Simulation summary

TaRu3B (Pm-3m, no. 221), Nb_Ta center, 1 in every 8 substituted
functional: DFT-PBEsol
density of states within about 0.4 eV of the Fermi level: 0.308 states/eV per atom

CaMg3 (P63/mmc), (10-10) surface, 11.7 Å film
functional: DFT-HSE06
work function: 2.9 eV

YCoGe2 (Cmcm, no. 63), (001)-oriented surface, 6.1-Å-thick slab
functional: DFT-PBEsol
work function: 4.2 eV

PdNi4Cu4 (I4/mmm, no. 139), (001)-oriented surface, 5.3-Å-thick slab
functional: DFT-PBEsol
net magnetic moment: 0.3 μB/atom

vacancy-ordered double perovskite rubidium hexachlorozirconate, (111)-oriented surface, 17.5-Å-thick slab
functional: sX-LDA
ionization energy: 7.9 eV

NbTaW7 (Fmm2, no. 42)
functional: WC
density of states within about 0.4 eV of the Fermi level: 0.413 states/eV per atom

Au3VSe4 (P-43m, no. 215), v_Se⁰ center, pure-element reservoirs, 32-atom supercell
functional: SevenNet-l3i5 (machine-learned potential)
formation energy: 1.2 eV

Cs2PdSb2 (C2/c, no. 15), Ir_Pd center, 1 in every 6 substituted
functional: TM
remark: doubtful: it includes the strain energy of another functional's geometry
substitution energy: 1.7 eV

Zr3Ni4As2Sb2 (I-42m)
functional: DFT-HSE06
formation energy: -0.8 eV/atom

Mg2Sc2Zr, (001)-oriented film, thickness ≈ 11 Å, indices referred to the ordered cell, Li substituted for the outermost Mg
functional: DFT-HSE06
computed band gap: 0.0 eV

Ti5Te4 (I4/m), S substituting for Te, 1 in 12
functional: DFT-r2SCAN
density of states within about 0.4 eV of the Fermi level: 0.825 states/eV per atom

Mg3Y2Au4 (P-3m1, no. 164), (11-20)-oriented surface, 9.5-Å-thick slab
functional: optB88-vdW
remark: doubtful
density of states within about 0.2 eV of the Fermi level: 0.563 states/eV per atom